Calculated properties

## one Hf atom on suspended single-layer 1T-PtS₂ with a closest-spaced pair of V_S, one per face, at the first-order saddle point of the penetration path
r²SCAN+rVV10 results
deformation energy of the sheet: 5.23 eV

## polar orthorhombic (Pca21) HfO2 with Fe on 18.8% of the cation sites and compensating vacancies on 4.69% of the O sites, stress-free, one quasi-random Hf26Fe6O61 cell
HSE06 hybrid DFT results
remark: not checked against measurements
a-axis lattice constant: 5.209 angstrom
b-axis length: 5.016 angstrom
c-axis lattice constant: 5.048 angstrom

## unmodified cobalt (0001), ordered monolayer of the amine C8H19N (R-NH2 → RNH2*, R = octyl), 3.81 molecules/nm², 1 per cell
BEEF-vdW on rev-vdW-DF2 geometries results
remark: not checked against measurements; uncertain by about 0.2 μB
adsorption-induced change in the spin magnetic moment of the ferromagnetic slab: -0.2 μB per molecule

## interstitial O at the 180° domain wall on (010) in polar orthorhombic (Pca21) HfO2, tetragonal order reversed and polar layers in registry across the DW (local Pbca structure), defect charge -2, site (0, 0, 0.5) of the nonpolar reference cell, 1 defect/53 Å² of DW, DW propagation by O displacement across the cation plane
LDA on r²SCAN+rVV10 geometries results
remark: not checked against measurements
barrier to domain-wall motion in the defect-free reference, same wall area: 0.840 eV

## S vacancy near the interface of a-HfO₂ on ML WS₂, monolayer WS₂ side of interface 2, 1.5 Å in, site with 3 W neighbours
HSE06+D3(BJ) results
remark: one site in one model
total spin magnetization in charge state -1: 1 μB
minimum W–W distance across the vacancy (q = -1): 2.99 angstrom
max. Hirshfeld spin per atom (W, q = -1): 0.45 μB

## reaction HCl* + O* → OH* + Cl* on Ni/Si-terminated NiSi(111)
optB88-vdW//rev-vdW-DF2 results
remark: the same calculation in rev-vdW-DF2 missed its lab check
transition-state energy relative to the separately adsorbed reactants: 0.02 eV

## Co5 cluster on Cu(111), minimum-energy configuration found, non-reacted with the surface
r²SCAN+rVV10 results
remark: this method missed its lab check; the reference is hcp Co, though this method puts fcc lower
E/atom above the bulk metal: 1.20 eV

## polar orthorhombic (Pca21) ZrO2 with Ta on 12.5% of the cation sites and N on 6.25% of the anion sites, stress-free, one quasi-random Zr28Ta4O60N4 cell, lowest unconstrained path found for polarization reversal in 32 formula units
DFT-LDA results
remark: not checked against measurements
energy barrier for polarization reversal: 40.8 meV per formula unit